Computed values

[r2SCAN on HSE06 geometries] zinc-blende GaAs, iridium-on-gallium substitution (Ir_Ga), charge +1, spin 1/2, about C3v symmetry, nucleus: As with 4 Ga at 2.45 to 2.46 Å, 6.22 Å from the atom with the most spin, mean of 3 alike (remark: sensitive to the k-mesh; the isotropic part lacks core polarization; in a test radical the isotropic part was over 25% off the all-electron value): isotropic part of the ⁷⁵As hyperfine interaction = 45.0 MHz, axial hyperfine interaction parameter b for ⁷⁵As (where A∥ = a + 2b) = 6.23 MHz